Formula  System  Method  Remark  Result
aqueous cleavage of the Si-O bond of Si(OPO(OH)2)(OSiH3)2-OSiH3 (a cluster model of SiO2) by H3PO4  3 extra explicit H2O, [etchant] = 1 M, associative pathway  ωB97M-V/SMD//B3LYP-D4  this method missed its lab check  electronic energy of the reactant complex relative to the isolated reactants -77.7 kJ mol⁻¹; relative electronic energy of TS1 (Si–O formation and H transfer, separated reactants set to zero) -44.7 kJ mol⁻¹; ΔE_elec of the first intermediate (adduct) vs. separated reactants -52.1 kJ mol⁻¹; electronic energy of the second transition state (hydrogen transfer) with respect to the isolated reactants -39.3 kJ mol⁻¹; Eel(INT2, adduct) − Eel(separated reactants) -41.6 kJ mol⁻¹; electronic energy of the adduct (third intermediate) referenced to the infinitely separated reactants -47.6 kJ mol⁻¹
the aqueous cleavage of the Al-O bond of Al(OH)2(H2O)-OSi(OH)3 (a cluster model of a silicate of Al) by F⁻  3 further explicit waters, etchant at 1 mol/L, a path on which the metal first binds the new group  ωB97M-V/SMD//B3LYP-D4  this method missed its lab check; includes the metal's uptake of water; the metal may hold too few waters; forms with a further bridge, which can be much lower, were left out  electronic energy of the reactant complex relative to the isolated reactants -103.4 kJ mol⁻¹; electronic energy of the Al–F bond-forming first transition state with respect to the separated reactants -69.3 kJ mol⁻¹; electronic energy ΔE of intermediate 1 (bond unbroken, new ligand other than H₂O on the metal centre) with respect to the free reactants -137.5 kJ mol⁻¹; electronic energy of TS2 (2 H transfers) relative to the separated reactants -70.7 kJ mol⁻¹; electronic energy of IM2 (uncleaved, with a new non-water group attached to the metal) relative to the sum of the isolated reactant energies -98.0 kJ mol⁻¹; electronic energy of the third saddle point (Al-O breaking) relative to the separated-reactant limit -93.5 kJ mol⁻¹
the aqueous cleavage of the Si-H bond of Si(SiH3)2F-H (a cluster model of silicon) by water  3 further explicit waters, in pure water, associative path  ωB97M-V/SMD//B3LYP-D4  this method missed its lab check  electronic energy of the reactant complex relative to the isolated reactants -29.8 kJ mol⁻¹; ΔE_elec of TS1 (Si–O formation, 2 H transfers) vs. separated reactants 18.2 kJ mol⁻¹; electronic energy of the intermediate adduct with respect to the isolated reactants 19.1 kJ mol⁻¹; electronic energy of TS2 (Si–H bond cleavage and H transfer) relative to separated reactants 39.6 kJ mol⁻¹; ΔE_elec of the product complex vs. separated reactants -78.8 kJ mol⁻¹
aqueous Si-Ge scission with HF2⁻ as the etching species (SiH(GeH3)F-GeH3 cluster for SiGe)  3 extra explicit H2O, [etchant] = 1 M, associative pathway  ωB97M-V/SMD//B3LYP-D4  this method missed its lab check  electronic energy of the reactant complex relative to the isolated reactants -39.4 kJ mol⁻¹; ΔE_elec of the first intermediate (adduct) vs. separated reactants -50.6 kJ mol⁻¹; electronic energy of IM2 (bond cleaved, new group attached to the centre) with respect to the isolated reactants -15.8 kJ mol⁻¹; electronic energy of the third transition state relative to the separated reactants (Si-F forms and H transfer) -12.8 kJ/mol; electronic energy of the third intermediate relative to the separated reactants (with the bond broken and a new group on the center) -34.0 kJ/mol; electronic energy of the fourth transition state relative to the separated reactants (2 H transfers) -30.3 kJ/mol
aqueous cleavage of the Si-As bond of Si(OH)3-AsH2 (a cluster model of arsenic-doped silicon) by HF2⁻  3 extra explicit H2O, [etchant] = 1 M, associative pathway  ωB97M-V/SMD//B3LYP-D4  this method missed its lab check  electronic energy of the reactant complex relative to the isolated reactants -62.3 kJ mol⁻¹; electronic energy of the Si–F bond-forming first transition state with respect to the separated reactants 1.7 kJ mol⁻¹; ΔE_elec of the first intermediate (adduct) vs. separated reactants -39.5 kJ mol⁻¹; electronic energy of the silicon–arsenic bond cleavage transition state (TS2) referenced to the infinitely separated reactants -36.5 kJ mol⁻¹; electronic energy of IM2 (bond cleaved, new group attached to the centre) with respect to the isolated reactants -53.0 kJ mol⁻¹; third-step (H transfer) transition-state electronic energy relative to the reactants at infinite separation -47.4 kJ mol⁻¹
cleavage of the Ga–O bond by HCl in water for the Ga(OH)F(H2O)-OGa(OH)2(H2O) cluster model of Ga2O3  pathway with the new ligand coordinating to the metal first, 3 additional explicit waters, preformed etchant complex at 1 mol/L  ωB97M-V/SMD//B3LYP-D4  this method missed its lab check; includes the metal's uptake of water; the metal may hold too few waters; forms with a further bridge, which can be much lower, were left out  electronic energy of the reactant complex relative to the isolated reactants -106.2 kJ mol⁻¹; electronic energy of the Ga–Cl bond-forming first transition state with respect to the separated reactants -87.2 kJ mol⁻¹; relative electronic energy of the intermediate with the bond uncleaved and a new ligand other than water at the metal center (separated reactants = 0) -120.6 kJ mol⁻¹; electronic energy of the gallium–oxygen bond cleavage transition state (TS2) referenced to the infinitely separated reactants -89.3 kJ mol⁻¹; ΔE_elec of the product complex vs. separated reactants -111.9 kJ mol⁻¹
cleavage of the Si–O bond by H3PO4 in water for the Si(OSiH3)F2-OSiH3 cluster model of SiO2  3 extra explicit H2O, [etchant] = 1 M, associative pathway  ωB97M-V/SMD//B3LYP-D4  this method missed its lab check  electronic energy of the reactant complex relative to the isolated reactants -45.6 kJ mol⁻¹; electronic energy of the Si–O bond-forming first transition state with respect to the separated reactants -44.3 kJ mol⁻¹; ΔE_elec of the first intermediate (adduct) vs. separated reactants -39.6 kJ mol⁻¹; electronic energy of TS2 (2 H transfers) relative to the separated reactants -18.1 kJ mol⁻¹; Eel(INT2, adduct) − Eel(separated reactants) -22.0 kJ mol⁻¹; electronic energy of the third saddle point (Si-O breaking) relative to the separated-reactant limit -14.3 kJ mol⁻¹
Si-H bond oxidation by H2O2 in water (SiGe cluster model Si(GeH3)(SiH3)2-H)  3 additional explicit water molecules, 1 M etchant, single-step oxidation  ωB97M-V/SMD//B3LYP-D4  this method missed its lab check  electronic energy of the reactant complex relative to the isolated reactants -22.2 kJ mol⁻¹; ΔE_elec of the product complex vs. separated reactants -436.8 kJ mol⁻¹
oxidation of SiH2(OH)-Si(SiH3)(GeH3)2 (a cluster analogue of SiGe) at its Si-Si linkage by H2O2 in aqueous media  microsolvated by 3 additional H2O, c(etchant) = 1 mol/L, oxidation in multiple steps  ωB97M-V/SMD//B3LYP-D4  this method missed its lab check  electronic energy of the reactant complex relative to the isolated reactants -38.1 kJ mol⁻¹; ΔE_elec of TS1 (Si–O formation, 2 H transfers) vs. separated reactants 12.3 kJ mol⁻¹; ΔE_elec of the first intermediate (adduct) vs. separated reactants 9.9 kJ mol⁻¹; electronic energy of TS2 (2 H transfers) relative to the separated reactants 10.1 kJ mol⁻¹; Eel(INT2, adduct) − Eel(separated reactants) -25.9 kJ mol⁻¹; electronic energy of the third transition state relative to the separated reactants (Si-O forms, Si-Si breaks, O-O breaks and H transfer) 30.6 kJ/mol
aqueous cleavage of the Si-O bond of Si(OH)2F-OSi(OH)3 (a cluster model of SiO2) by water (helped by NH4⁺)  3 extra explicit H2O, [etchant] = 1 M, associative pathway  ωB97M-V/SMD//B3LYP-D4  this method missed its lab check  electronic energy of the reactant complex relative to the isolated reactants -70.8 kJ mol⁻¹; electronic energy of the Si–O bond-forming first transition state with respect to the separated reactants -39.1 kJ mol⁻¹; ΔE_elec of the first intermediate (adduct) vs. separated reactants -45.1 kJ mol⁻¹; electronic energy of the second transition state (hydrogen transfer) with respect to the isolated reactants -19.3 kJ mol⁻¹; Eel(INT2, adduct) − Eel(separated reactants) -32.7 kJ mol⁻¹; third-step (H transfer) transition-state electronic energy relative to the reactants at infinite separation -20.1 kJ mol⁻¹
aqueous cleavage of the Sn-O bond of Sn(OH)3-OZn(OH)(H2O)2 (a cluster model of an oxide of In, Ga, Zn or Sn, such as IGZO or ITO) by acid hydrolysis with H3O⁺  3 extra explicit H2O, [etchant] = 1 M, hydrolysis pathway  ωB97M-V/SMD//B3LYP-D4  this method missed its lab check; includes the metal's uptake of water; the metal may hold too few waters; forms with a further bridge, which can be much lower, were left out  electronic energy of the reactant complex relative to the isolated reactants -194.7 kJ mol⁻¹; electronic energy of the Sn–O bond-breaking TS with respect to the isolated reactants -118.9 kJ mol⁻¹; ΔE_elec of the product complex vs. separated reactants -169.6 kJ mol⁻¹
aqueous cleavage of the Si-Cl bond of Si(OSiH3)(OH)2-Cl (a cluster model of SiO2 with leftover Cl) by water  neat H₂O, direct path not via an adduct, 3 added explicit H₂O  ωB97M-V/SMD//B3LYP-D4  this method missed its lab check  electronic energy of the reactant complex relative to the isolated reactants -41.1 kJ mol⁻¹; electronic energy of the transition state relative to the separated reactants (Si-O forms, Si-Cl breaks and H transfer) -8.8 kJ/mol; ΔE_elec of the product complex vs. separated reactants -78.7 kJ mol⁻¹